Computed values

Q: What does r²SCAN give for CoPd$_3$ in No. 123 (biaxial ε$_∥$ = +2%, (001) plane) (remark: doubtful)?
A: The energy relative to the unstrained cell is 7.390 meV/atom.

Task: estimate the r2SCAN+rVV10 result for BiSbSeTe2 in P2/m (-0.75% uniaxial strain along [010]).
Answer: energy relative to the unstrained cell 0.345 meV/atom and uniaxial stress, positive in tension -0.466 GPa

Task: estimate the r²SCAN result for rhombohedral AlBiO$_3$ (shear strain of +2.25% between the [1-100] and [11-20] directions).
Answer: energy relative to the unstrained cell 1.757 meV/atom and shear stress 2.251 GPa

Q: What does PET-OMAD-S (machine-learned potential) give for thortveitite-type Ge$_2$In$_2$O$_7$ in No. 12 (biaxial ε$_∥$ = +0.5%, (001) plane)?
A: The energy relative to the unstrained cell is 0.354 meV/atom and the mean in-plane stress, positive in tension is 0.880 GPa.

Task: estimate the SevenNet-0 (machine-learned potential) result for wurtzite InSb (shear strain of +1.5% between the [0001] and [1-100] directions).
Answer: energy relative to the unstrained cell 0.291 meV/atom and shear stress 0.170 GPa

Q: What does r2SCAN+D3(BJ) give for S in C2221 (+1.5% biaxial strain in the (001) plane, other dimensions held)?
A: The energy relative to the unstrained cell is 0.506 meV/atom and the mean in-plane stress, positive in tension is 0.352 GPa.

Q: What does r²SCAN give for AlB$_2$N$_3$ in No. 119 (biaxial ε$_∥$ = +1.5%, (110) plane)?
A: The energy relative to the unstrained cell is 5.811 meV/atom and the mean in-plane stress, positive in tension is 8.725 GPa.

Task: estimate the rigid-ion Morse (force field) result for ZrSiO4 in I41/amd (+4.5% biaxial strain in the (110) plane, other dimensions held).
Answer: energy relative to the unstrained cell 67.87 meV/atom and mean in-plane stress, positive in tension 19.83 GPa